Calculations on the reaction O-H* + Co(acac)2 → O-Co(acac)* + Hacac (first ligand exchange) on α-cristobalite SiO2(101) terminated by 4.9 non-geminal single silanol groups per nm² (1.63 nm² surface cell) with r²SCAN+rVV10 (remark: not checked against measurements; a structure isn't fully relaxed) yield a reactant adsorption energy (negative if bound) of -1.34 eV, an E(separated products) − E(separated reactants) of 0.25 eV, a reaction energy from separated reactants to separated products, best site found of -0.05 eV and an energy of reaction from isolated reactants to adsorbed products, before any product desorbs of -0.92 eV.